First-principles data

| crystal | space group | system | method | remark | result |
|---|---|---|---|---|---|
| trigonal Ga4In2PSb5 | P3m1 | - | MACE-MPA-0 (machine-learned potential) | - | lowest zone-center optical phonon frequency (negative if imaginary) 25.12 cm-1 |
| rhombohedral Pb2ZnSnTe4 | R3m | - | GGA-PBEsol | - | theoretical E_gap 0.00 eV |
| cubic Hf2VPt | Fm-3m | - | HSEsol | - | theoretical E_gap 0.00 eV |
| orthorhombic In2AlAs2N | Imm2 | - | r2SCAN+D4 | doubtful: it includes the strain energy of another functional's geometry | E_f -0.31 eV atom⁻¹ |
| hexagonal Nb3Co2In3 | P-62m | - | PBEsol+SOC | - | mean density of states in a window of roughly ±0.2 eV centred on E_F 0.516 states/eV per atom; largest atomic spin magnetic moment 0.853 μB; highest atom-resolved orbital moment m_L in absolute value 0.046 μB |
| Sr2IrPtIn4 | Amm2 | - | HSE | - | theoretical E_gap 0.00 eV |
| orthorhombic Zn2CuAl | Cmmm | - | r²SCAN | - | electrical resistivity at 300 K 6.2 micro-ohm cm |
| KLiO | Cmce | +1.5% shear strain between [100] and [010] | HSE | - | theoretical E_gap 4.12 eV |
| tetragonal ordered Ga0.2Al0.8P | I-4 | - | r²SCAN | - | lowest zone-center optical phonon frequency (negative if imaginary) 142.7 cm-1; isotropic average of the lattice thermal conductivity tensor at 300 K 43.16 W/(m·K); κ_L perpendicular to c at 300 K 43.37 W/(m·K); lattice thermal conductivity parallel to c (300 K) 42.74 W/(m·K); directionally averaged lattice thermal conductivity at 300 K without isotope scattering 44.13 W/(m·K) |
| trigonal ordered ZrS0.5Se1.25Te0.25 | P3m1 | - | HSE06+D3(BJ) | - | mean density of states in a window of roughly ±0.4 eV centred on E_F 0.144 states/eV per atom |
| Cd9Li | P4/mmm | - | r²SCAN | - | theoretical E_gap 0.00 eV |
| cubic Pb7SnTe8 | Fm-3m | - | PET-OMat-S (machine-learned potential) | - | E_f -0.40 eV atom⁻¹ |
| tetragonal NbRh2Al | P4/mmm | on the lattice of MoRh2Al | GGA-PBEsol | - | phonon-limited in-plane resistivity ρ_ab at 300 K 9.849 micro-ohm cm; e-ph resistivity at 300 K (I ∥ c) 8.031 micro-ohm cm; electron-phonon coupling constant λ 0.443; conduction-electron mean free path at 300 K 12.33 nm |
| monoclinic La2Pb2SO3Cl2 | Pm | - | HSE | - | density 5.766 g/cm³; mean nearest-neighbor separation 2.508 Å; lattice constant a 7.145 Å; lattice constant b 4.073 Å; c 8.688 Å; cell angle beta (conventional cell) 106.2 deg |
| orthorhombic ordered Cs0.5K0.5AuF4 | Imm2 | - | r²SCAN | without LO-TO splitting | highest optical phonon frequency at Γ 595 cm-1 |
| trigonal AsSeCl | P3m1 | - | rev-vdW-DF2 | - | elastic modulus C13 13.74 GPa; elastic modulus C33 33.58 GPa; elastic modulus C44 11.97 GPa; ν (Hill average) 0.249 |
| VS2 | R3m | - | DFT-LDA | - | mean density of states in a window of roughly ±0.2 eV centred on E_F 0.976 states/eV per atom; average electron speed at the Fermi level 1.972 10⁵ m/s; spin polarization near the Fermi level -9.37 %; largest atomic spin magnetic moment 0.209 μB |
| orthorhombic HfTa2W3 | Cmm2 | on the lattice of TiTa2W3 | r²SCAN | - | electron-phonon coupling constant λ 1.121; conduction-electron mean free path at 300 K 4.313 nm |
| YAuGa | P63mc | on the lattice of YAuSi | GGA-PBEsol | - | lowest zone-center optical phonon frequency (negative if imaginary) 68.84 cm-1 |
| tetragonal AuGaSiSe4 | I-4 | - | HSE | - | theoretical E_gap 2.11 eV |
| RhRu2Al3 | P4/mmm | - | GGA-PBEsol | - | mean atomic volume 13.1 A^3/atom |
| tetragonal Cd2SPo | I-42d | - | rVV10 | - | mean atomic volume 32.3 A^3/atom |
| trigonal InGa4BP6 | P3m1 | - | r2SCAN+D3(BJ) | - | E_f -0.32 eV atom⁻¹ |
| tetragonal ordered SrScIn0.75Ga0.25 | I4mm | +2% uniaxial strain along [110] | GGA-PBEsol | - | lattice constant a 6.999 Å; c 14.98 Å; density 4.275 g/cm³; mean nearest-neighbor separation 3.009 Å; minimum first-shell distance around In 2.926 Å; longest In–neighbour distance in the first coordination sphere 3.671 Å |